Within MGGAC, the (100) facet of Pt3V (space group P2_1/m, no. 11) (9.4 Å film) is found to have a work function Φ of 5.31 eV.
A neutral vacancy on the oxygen sublattice in B2CoGaO6 (space group R-3, no. 148) (40-atom cell) was studied in PBEsol+SOC, where its total spin magnetic moment of the cell equals 13.93 μ_B, its max. atomic spin moment m_s equals 2.817 μ_B and its max. abs. orbital moment on a single atom equals 0.291 μ_B.
Within HSE, the (001) surface of Pb2SO4F2 (space group C2/c) (16.4 Å film) is found to have a calculated band-gap energy of 5.10 eV.
Within r2SCAN+rVV10, a neutral Si-on-Pt antisite in Nb2PtSi2 (space group P4/mbm) (30-atom cell) is found to have an average DOS within approximately ±0.4 eV of the Fermi level of 0.517 states/eV per atom.
Within r²SCAN, the (110) facet of AuCuGaSc (space group F-43m, no. 216) (8.9 Å film) is found to have an average DOS within approximately ±0.2 eV of the Fermi level of 0.419 states/eV per atom.
Within r2SCAN+rVV10, Cu6MgSc5 (space group Immm, no. 71) (remark: doubtful: it includes the strain energy of another functional's geometry) is found to have an E_form of -0.24 eV per atom.
As2Co2CuO8 (space group P-1, no. 2) was studied in r2SCAN+rVV10, where its max. atomic spin moment m_s equals 2.633 μ_B.
The (110) surface of TaPtCuZn (space group F-43m) (13.0 Å film) was studied in AM05 (remark: doubtful: it includes the strain energy of another functional's geometry), where its E_surf equals 2.39 J m-2.
Within r2SCAN+SOC, the (10-11) facet of P2SbSn4 (space group R-3m, no. 166) (10.5 Å film) is found to have a calculated band-gap energy of 0.00 eV.
C3Cr2Ta2 (space group C2/m, no. 12) was studied in PET-OMat-S (machine-learned potential), where its V/N equals 11.0 Å³ per atom.
Be2Se5TeZn4 (space group Cm, no. 8) was studied in HSE, where its bulk modulus equals 63 GPa.
Within SOGGA, the (110) facet of MoNb5 (space group P4/mmm, no. 123) (6.9 Å film) is found to have an average DOS within approximately ±0.2 eV of the Fermi level of 1.104 states/eV per atom.
MgPdRhSc (space group F-43m, no. 216) was studied in HSE (remark: doubtful: it includes the strain energy of another functional's geometry), where its E_form equals -1.00 eV per atom.
Within PBEsol+SOC, a neutral Al vacancy (site 7 of 8) in Al8PAs5Sb2 (space group Pm) (64-atom cell) (remark: doubtful: the moment doesn't fit the electron count, so bands are partly filled on this k-mesh) is found to have a total spin magnetic moment of the cell of 0.683 μ_B, a max. atomic spin moment m_s of 0.131 μ_B and a max. abs. orbital moment on a single atom of 0.003 μ_B.
Within WC, a neutral H interstitial in Zr3TiN4 (space group I4/mmm) (32-atom cell) is found to have an average DOS within approximately ±0.4 eV of the Fermi level of 0.379 states/eV per atom.
Ge substituting for N (6-fold site) in BaHfN2 (space group P4/nmm) (1 in 16) was studied in r²SCAN, where its total spin magnetic moment of the cell equals 1 μ_B and its max. atomic spin moment m_s equals 0.318 μ_B.